Task: estimate the r2SCAN+U result for CoGa2GeO6 in C2/c, no. 15.
Answer: C46 16.0 GPa

Task: estimate the r2SCAN+rVV10 result for CaLa2Te4 in P2/m, no. 10.
Answer: C44 24.9 GPa, C55 26.1 GPa, C66 18.0 GPa, C15 -12.1 GPa, C25 6.3 GPa and C35 -5.6 GPa

Task: estimate the r²SCAN result for Ca2Rh4Ga3Sn in P-4m2, no. 115.
Answer: C11 147 GPa, C12 79.5 GPa, C13 100 GPa, C33 144 GPa, C44 21.2 GPa and C66 37.9 GPa

Task: estimate the r²SCAN result for LaYNi2Ge4 in Amm2, no. 38.
Answer: C11 165 GPa, C12 64.0 GPa, C13 91.8 GPa, C22 151 GPa, C23 74.2 GPa and C33 175 GPa

Task: estimate the r²SCAN result for RuAs3O9 in P-1, no. 2.
Answer: C11 68.8 GPa, C12 7.5 GPa, C13 19.3 GPa, C22 29.7 GPa, C23 7.4 GPa and C33 56.0 GPa

Q: What does r²SCAN give for BaPtIn3 in I4mm, no. 107?
A: The C11 is 93.9 GPa, the C12 is 24.5 GPa, the C13 is 52.8 GPa, the C33 is 90.8 GPa, the C44 is 25.9 GPa and the C66 is 20.6 GPa.

Q: What does r2SCAN+rVV10 give for GaTeSe2 in P1?
A: The C11 is 33.4 GPa, the C12 is 12.6 GPa, the C13 is 8.3 GPa, the C22 is 39.6 GPa, the C23 is 6.8 GPa and the C33 is 38.5 GPa.

Task: estimate the r²SCAN result for MgTi4S8 in C2/m, no. 12.
Answer: C11 152 GPa, C12 35.2 GPa, C13 21.9 GPa, C22 150 GPa, C23 23.0 GPa and C33 73.8 GPa